First-principles data

| formula | symmetry | method | result |
|---|---|---|---|
| Al2Ga3N4P | Imm2 | DFT-PBEsol | bulk modulus B 157 GPa |
| CaPbF4 | P4/mmm | PET-OMAD-S (machine-learned potential) | Hill-averaged shear modulus GH 29.31 GPa; modulus of elasticity (Hill average) 78.00 GPa; max. Γ phonon freq. (computed cell) 354.6 cm-1; enthalpy of mixing ΔH_mix from the Fm-3m end members CaF2 and PbF2 17.46 meV per atom; νH 0.331; longitudinal wave speed cL in a polycrystal 4.429 km/s |